C5H6N2O4 [P-1] | r²SCAN+rVV10 | electrons per atom (filled shells, C 2p) 2.5 | band centre from the valence band top (filled shells, C 2p) -5.20 eV | electrons per atom (filled shells, H 1s) 0.6 | band centre from the valence band top (filled shells, H 1s) -7.27 eV | electrons per atom (filled shells, O 2p) 4.7 | band centre from the valence band top (filled shells, O 2p) -3.40 eV
YPd2In3 [Immm] | DFT-r2SCAN | electrons per atom (filled shells, In 5p) 2.0 | band centre from the Fermi level (filled shells, In 5p) -3.03 eV